Calculated properties

| compound | space group | case | method | result | experiment |
|---|---|---|---|---|---|
| NaBaFe₂O₆ | P4/mmm | - | r²SCAN | density 5.46 g/cm3; E_hull (compound itself excluded from the hull) 143 meV atom⁻¹; cohesive energy per atom 4.69 eV per atom; electronic DOS g(E_F) 0.28 per eV per atom | - |
| EuVO₃ | Pm3̄m | - | GGA-PBE | shear elastic modulus 97 GPa; Young's modulus of elasticity 247 GPa | - |
| ThUCd6 | P-6m2 | - | GGA-PBE | formation enthalpy 0.05 eV per atom | - |
| AsClF4 | Cmcm | - | r²SCAN+D4 | magnetic moment 0.00 μB per atom | - |
| LuY2O4I | Cmc21 | - | HSE06 | E_hull (compound itself excluded from the hull) 35 meV atom⁻¹ | - |
| thallous chloride | P2₁3 | - | r²SCAN+rVV10 | bulk modulus 9 GPa | TlCl (Pm-3m): bulk modulus = 23.6 GPa |
| titanium | Fm3̄m | - | optB86b-vdW | calculated electronic band gap 0.00 eV | Ti (hexagonal): band gap = 0 eV (a metal, no gap) |
| NaLi3WO5 | P-1 | - | DD-r²SCANH with spin-orbit coupling | calculated electronic band gap 6.47 eV | - |
| Na₃CrO₄ | I4̄2m | double counting: following, kelvin: 600 | PBEsol+DMFT at 600 K, paramagnetic | PM-phase electronic gap within DMFT 0.0 eV; m*/m_DFT from DMFT 2.1; γ per formula unit (DMFT) 62.6 mJ/(mol K²); maximum persistent local moment μ_loc (one Cartesian component, paramagnetic DMFT) 0.9 μ_B; largest single-axis instantaneous local moment from dynamical mean-field theory 1.77 μ_B | - |
| YbCuP | P-62m | - | r²SCAN | density 8.86 g/cm3; cohesive energy per atom 4.05 eV per atom; electronic DOS g(E_F) 0.11 per eV per atom | - |
| calcium dioxide | Pa3̄ | treated as non-magnetic | GGA-PBE | formation enthalpy -1.93 eV per atom | CaO2 (tetragonal, I4/mmm): formation enthalpy = -156.4 kcal/mol (298 K) |
| RbLuF4 | P21/m | - | GGA-PBEsol | volume per atom 14.3 A^3/atom | - |
| La₂CrO₂Br₄ | P1̄ | - | r²SCAN+U | density 4.60 g/cm3; E_hull (compound itself excluded from the hull) 65 meV atom⁻¹ | - |
| Sr₂CrVO₆ | Fm3̄m | - | HSE06 | volume per atom 11.2 A^3/atom | - |
| LiNi3O6 | R3 | - | r²SCAN+U | maximum magnetic moment on an individual atom 1.74 μ_B; magnetic polarization J 0.39 T | - |
| VNi₃ | I4/mmm | - | r²SCAN | volume per atom 10.9 A^3/atom | - |
| Tl2AgAsSe4 | I-42m | - | r²SCAN+rVV10 | volume per atom 26.7 A^3/atom | - |
| silver gallate | I4̄2d | - | HSE06 | magnetic moment 0.00 μB per atom | - |
| FeCo₂Ni | I4̄ | - | r²SCAN | volume per atom 11.0 A^3/atom | - |
| YSiTe₃ | R3̄ | - | r²SCAN+rVV10 | formation enthalpy -0.91 eV per atom | - |
| SrPt₂In₃ | P6/mmm | - | r²SCAN | magnetic moment 0.00 μB per atom | - |
| HfZrN₂ | P6₃/mmc | - | r²SCAN | density 10.40 g/cm3; cohesive energy per atom 7.38 eV per atom; electronic DOS g(E_F) 0.061 per eV per atom | - |
| stranskiite (CuZn₂(AsO₄)₂) | - | - | GGA-PBE | magnetic moment 0.00 μB per atom | - |
| Y₄Ge₂BrCl₃ | P3m1 | - | HSEsol | formation enthalpy -1.62 eV per atom | - |
| Ir₄SbTe₇ | R3 | - | vdW-DF-cx | volume per atom 22.5 A^3/atom | - |
| Ac₂NiMnO₆ | I4/m | - | r²SCAN+U | relative volume excess of the ferromagnetic state over the antiparallel spin state -0.21 %; moment magnitude with parallel spin alignment relative to that with antiparallel alignment 1.02 | - |
| N₂S₃O₅ | Cm | - | r²SCAN+D4 | density 2.07 g/cm3; E_hull (compound itself excluded from the hull) 242 meV atom⁻¹ | - |
| V₂AlB₆ | Cmmm | - | GGA-PBE | formation enthalpy -0.48 eV per atom | - |
| UPtAs | P3m1 | - | r²SCAN | maximum magnetic moment on an individual atom 2.45 μ_B; magnetic polarization J 0.51 T; spin polarization ratio at the Fermi energy (absolute value) 60 %; FM stabilisation energy against the most favourable competing order 5 meV per magnetic atom | - |
| ScIrTe | F4̄3m | - | GGA-PBE | volume per atom 21.2 A^3/atom | - |
| dicesium cerium hexachloride | P3̄m1 | - | r²SCAN | density 3.43 g/cm3; E_hull (compound itself excluded from the hull) -93 meV atom⁻¹; cohesive energy per atom 3.83 eV per atom | - |
| Hf₅Bi₃N | P6₃/mcm | - | r²SCAN | magnetic moment 0.00 μB per atom | - |